DFT results

At the B2GP-PLYP-D3(BJ)//ωB97X-D3(BJ) level, the gas-phase dissociative ionization e⁻ + Ta(NtBu)H3 → TaH3 + NtBu⁺ (rearranged) + 2 e⁻ (remark: not checked against measurements) shows a thermodynamic threshold (T = 0 K) of 13.00 eV.

According to RPBE//rev-vdW-DF2, AlH₂(N(CH₃)₂)(ads) → AlH(N(CH₃)₂)(ads) + H(ads) on RhAl(110) (Al/Rh-terminated) has an activation energy (E_a) relative to the adsorbed reactant state of 0.03 eV and an E_TS relative to the gas-phase reactant of -2.50 eV.

At the ωB97M-V/SMD//B3LYP-D4 level, the aqueous cleavage of the Si-O bond of Si(CH3)-O at a corner of the cage Si4O6, whose other corners bear H (a cluster model of a low-k organosilicate) by F⁻ (3 additional explicit H₂O, etchant at 1 mol L⁻¹, associative reaction path) (remark: this method missed its lab check; the change with temperature is unreliable) shows a Gibbs free energy barrier at 80 °C (largest rise from the reactants or any preceding minimum) of 52.5 kJ/mol and a log10 k (Eyring, per bond, k in s⁻¹, 80 °C, 1 M etchant) of 5.1.

According to PBEsol (partly with r²SCAN force constants) + T-matrix and Boltzmann transport, hydrogen in an interstitial position (Hᵢ) in aluminum arsenide (charge state -1, free-carrier scattering neglected, defect concentration 1 × 10²⁰ cm⁻³) (remark: the same calculation in r2SCAN missed its lab check on dopants that give free carriers; the defect's scattering is probably a little low) has a lattice contribution to thermal conductivity at room temperature including boundary scattering with L_b = 20 nm of 6.08 W/mK, a lattice contribution to thermal conductivity at room temperature including boundary scattering with L_b = 100 nm of 12.1 W/mK and a lattice contribution to thermal conductivity at room temperature including boundary scattering with L_b = 1000 nm of 21.2 W/mK.

At the RPBE//rev-vdW-DF2 level, SiCl₂I_ad → SiCl₂_ad + I_ad on TiSi₂(021) (C49 phase, Si termination, axes b > c > a) (remark: not checked against measurements; the surface itself rearranges; a bond is so stretched that an adsorbate may be little more than its pieces) shows a reaction energy E_rxn, non-interacting separate adsorbates of -1.01 eV.

At the ωB97M-V//r²SCAN+rVV10 with a CCSD(T) cluster correction level, the reaction H(g) + Cl* → HCl(g) (abstraction by a radical) at a surface C atom on otherwise H-covered diamond(111) (a neighbouring C bears H, 0.88 nm² cell) (remark: r2SCAN+rVV10 missed its lab check on barriers; no saddle was found) shows an energetic span of the reaction path, desorption included (largest rise from any state to a later one) of 0.21 eV.

According to r²SCAN+rVV10, polar orthorhombic (Pca21) ZrO2 with Ce on 25% of the cation sites (stress-free, one quasi-random Zr24Ce8O64 cell, single domain, axis 1 the long one and 3 along the polarization as counted from fluorite) (remark: the polar phase is strongly distorted) has an unrelaxed-ion elastic constant C33 of 412 GPa.

At the RPBE//r²SCAN+rVV10 level, the reaction AsH2C(CH3)3(g) → AsHC(CH3)3* + H* (dissociative adsorption) at neighbouring atoms of two dimers in one row (bare Ge and bare Ge) on clean Si(001)-(2×1) surface (periodic surface cell, 2.36 nm²) (remark: r2SCAN+rVV10 missed its lab check on barriers; the path was followed in a higher electronic state) shows an activation energy from the adsorbed state of 0.80 eV, an energy of the transition state above the separated reactants of 0.33 eV and a reverse barrier of 0.83 eV.

According to r²SCAN+SOC + Boltzmann transport with a constant mean free path, B2 LaZn (geometry optimized at the r²SCAN level) (remark: the same calculation in r2SCAN missed its lab check; the lattice has imaginary phonons at 295 K in one or more functionals) has an ordinary low-field Hall coefficient R_H at 295 K (negative for electrons) of -1.38 ×10⁻¹⁰ m³/C.

At the scalar-relativistic PBE0 level, an isolated pair of neutral Li and Ir atoms (lowest electronic state found, relative to the separate atoms) (remark: not checked against measurements) shows an interaction energy ΔE_int at 0.4 Å of 716.4 eV, an interaction energy ΔE_int at 0.45 Å of 511.8 eV, an interaction energy ΔE_int at 0.5 Å of 372.4 eV and an interaction energy ΔE_int at 0.6 Å of 207.0 eV.

At the optB88-vdW//rev-vdW-DF2 level, rocksalt tantalum carbide (Fm3̄m) (remark: not checked against measurements) shows a ΔE_f of -0.65 eV per atom. Measurements on it find a formation enthalpy of -142.7 kJ/mol (cubic, 298 K).

At the ωB97M-V/SMD//B3LYP-D4 level, the aqueous cleavage of the Hf-O bond of Hf(OH)3-OTi(OH)3 (a cluster model of doped or mixed HfO2) by HF (1 M etchant, 3 more waters treated explicitly, bond from the metal to the incoming group forms first) (remark: this method missed its lab check; includes the metal's uptake of water; the metal may hold too few waters; forms with a further bridge, which can be much lower, were left out) shows an electronic energy of the pre-reaction complex with respect to the separated reactants of -129.4 kJ/mol, a relative electronic energy of TS1 (Hf–F bond forming, separated reactants = 0) of -113.8 kJ/mol, an electronic energy of INT1 (scissile bond intact, new group other than water bound to the metal) relative to the isolated reactants of -174.9 kJ/mol, an electronic energy change from the isolated reactants to transition state 2 (hydrogen transfer) of -123.5 kJ/mol, an E_el(INT2) − E_el(separated reactants) with the bond intact and a new non-H2O ligand on the metal of -153.0 kJ/mol and a TS3 electronic energy (Hf-O bond breaks, vs. free reactants) of -102.7 kJ/mol.

At the r²SCAN level, the θ-CuAl₂ (1 1̄ 0)/(1̄ 5̄ 2) 47° asymmetric GB (remark: not checked against measurements; sensitive to the k-points) shows an excess energy of the grain boundary per unit area of 0.47 J m⁻².

According to r²SCAN+rVV10, 5-atom rhodium cluster on the (100) surface of copper (most favorable stacked or standing-up configuration) has a d_min(Rh-Rh) in the cluster of 2.54 Å, a d_min(Cu_surf) of 2.50 Å, a Q_Bader of the cluster of -0.54 e, a m_s of the cluster (Hirshfeld, net) of 5.7 μB and a binding energy of the cluster to the surface, relative to the free cluster in the same frozen geometry (positive if bound) of 10.77 eV.

At the LDA on r²SCAN+rVV10 geometries level, In_Hf at the 180° domain wall on (010) in polar orthorhombic Hf₀.₅Zr₀.₅O₂ (space group Pca2_1) (Pbca-like DW, reversed tetragonal mode, in-register polar layers, c-layered cations, q = -1, defect at nonpolar parent position (0, 0, 0), A_DW = 53 Å² per defect, DW motion via the through-cation-plane O path) (remark: not checked against measurements) shows an intrinsic domain-wall motion barrier (no defect) for the same wall area of 0.766 eV.

At the GGA-PBEsol level, Rh_4 on clean distorted-cubic TaN(100) (most favorable stacked or standing-up configuration) (remark: a soft, vacancy-free slab, unlike the real crystal) shows a d_min(Rh-Rh) in the cluster of 2.47 Å, a d_min(N_surf) of 1.96 Å, a Q_Bader of the cluster of -1.25 e, a m_s of the cluster (Hirshfeld, net) of 0.0 μB and a binding energy of the cluster to the surface, relative to the free cluster in the same frozen geometry (positive if bound) of 11.09 eV.